crystal  symmetry  system  experiment  functional  remark  result
Se  Pbam  -  -  r²SCAN+D3(BJ)  doubtful  average band velocity magnitude at E$_F$ 12.01 10⁵ m/s
Na2Ti2Sb2O  I4/mmm  +3.6% biaxial strain in the (110) plane, other dimensions held  -  DFT-LDA  -  calculated VBM–CBM gap 0.00 eV
ordered AlAs$_{0.75}$Sb$_{0.25}$  Pmm2  with the lattice vectors of Ga$_4$As$_3$Sb  -  GGA-PBEsol  -  Voigt–Reuss–Hill shear modulus 36.31 GPa; VRH Young's modulus 93.00 GPa; ν$_H$ 0.281; polycrystalline longitudinal sound velocity 5.512 km s⁻¹; polycrystalline transverse sound velocity 3.044 km s⁻¹
LiCu$_2$  P$\bar{3}$m1  -  -  PET-OMAD-S (machine-learned potential)  -  bulk modulus K 86 GPa
Li$_2$HfN$_2$  P$\bar{3}$m1  -  -  GGA-PBEsol  -  Voigt–Reuss–Hill shear modulus 126.5 GPa; VRH Young's modulus 293.7 GPa; c$_{11}$ 389.1 GPa; c$_{12}$ 69.53 GPa; c$_{13}$ 58.94 GPa
InCuO  Cmme  at 15 GPa  -  GGA-PBEsol  -  longest In bond length in the first coordination shell 2.247 Å; dilatation ΔV/V -22.12 %
2H-WSe$_2$  -  biaxially strained by -2.25% in the (0001) plane, cell otherwise fixed  WSe2 (P63/mmc): band gap 1.2 eV (n-type)  GW (G0W0@PBE)  -  calculated VBM–CBM gap 1.21 eV
Mn$_2$Ni$_4$HgGe  R$\bar{3}$m  -  -  GGA-PBE  -  formation energy per atom -0.08 eV atom⁻¹
LuPb$_2$AsO$_6$  P4/mmm  -  -  GGA-PBEsol  -  formation energy per atom -1.64 eV atom⁻¹
ordered Ta$_{0.75}$Nb$_{0.25}$Co$_2$  P3m1  -  -  LAK  -  calculated VBM–CBM gap 0.00 eV
ordered TlCl$_{0.5}$Br$_{0.5}$  R$\bar{3}$m  -  -  WC  doubtful  m$_e$* 0.31 m0
hexagonal WSi$_2$  -  -  WSi2 (hexagonal, P6222): band gap 0.4 eV (film, resistivity vs temperature)  HSE  -  calculated VBM–CBM gap 0.49 eV